Calculated properties

Q: What does PBEsol on HSE06 geometries give for the oxygen–silicon complex (O<sub>N</sub>–Si<sub>Al</sub>) in wurtzite aluminum nitride (charge +1, spin 1/2, about Cs symmetry, nucleus: Al with 4 N at 1.87 to 1.92 Å, 3.02 Å from the atom with the most spin, mean of 2 alike) (remark: this charge is never the stable one; the isotropic part lacks core polarization)?
A: The a<sub>iso</sub>(²⁷Al) is 35.0 MHz and the b(²⁷Al) = (A<sub>∥</sub> − A<sub>iso</sub>)/2 is 1.70 MHz.

Q: What does r²SCAN on HSE06 geometries give for the silicon–zirconium complex (Si<sub>Al</sub>–Zr<sub>Al</sub>) in alpha-alumina (charge +1, spin 1/2, about C1 symmetry, nucleus: Al with 6 O at 1.84 to 1.98 Å, 3.66 Å from the atom with the most spin) (remark: this charge is never the stable one; the isotropic part lacks core polarization)?
A: The a<sub>iso</sub>(²⁷Al) is 11.2 MHz and the b(²⁷Al) = (A<sub>∥</sub> − A<sub>iso</sub>)/2 is 0.75 MHz.